TiMoCo [Ima2], (010) surface, 5.8 Å film | EAM (force field) | γ$_{surf}$: 2.05 J m⁻²
trigonal gold copper germanide AuCuGe$_{2}$ (10-10) [P-3m1, No. 164], 3.4 Å thick film | DFT-PBE | γ$_{surf}$: 0.52 J m⁻²